First-principles data

| crystal | space group | case | expt. | method | remark | net magnetization [μB per atom] |
|---|---|---|---|---|---|---|
| spinel cobalt rhodite | - | (001)-plane biaxial strain: -2% | - | r2SCAN meta-GGA | - | 0.0 |
| Ta3Cr2C | P4132, No. 213 | - | - | GGA-PBE | - | 0.0 |
| SrV4O11 | R-3m, No. 166 | - | - | r2SCAN meta-GGA | - | 0.0 |
| Mn2AlB | Pmn21, No. 31 | - | - | GGA-PBEsol | - | 0.8 |
| YFe5 | P6/mmm, No. 191 | (0001)-plane biaxial strain: -2% | - | PW91 | - | 1.4 |
| W3VS5Se3 | P3m1, No. 156 | (0001)-plane biaxial strain: +3% | - | rev-vdW-DF2 | - | 0.1 |
| CuMnP | P4/nmm | +1.2% uniaxial strain along [100] | - | WC | - | 0.0 |
| MnNi2Zn | Pmmm, No. 47 | - | - | r2SCAN meta-GGA | - | 1.2 |
| Ni9Al2Ge | P4/mmm, No. 123 | - | - | r2SCAN meta-GGA | - | 0.2 |
| ScMnGe2Si | Cmmm | - | - | GGA-PBE | - | 0.0 |
| MnAs (manganese arsenide) | P63/mmc, No. 194 | input structure: wurtzite (B4) | saturation moment per atom = 1.7 μB (NiAs type) | GGA-PBEsol | not the ground state | 1.6 |
| TaMnB4 | R3m | +2% biaxial strain in the (0001) plane, other dimensions held | - | GGA-PBEsol | - | 0.2 |